Within r2SCAN+rVV10, VSnS4 (Pmn21) is found to have a net magnetic moment μ of 0.17 μB/atom.
Within PBEsol, CmAs (001) (Fm-3m) (5.8 Å thick film) is found to have a net magnetic moment μ of 3.49 μB/atom.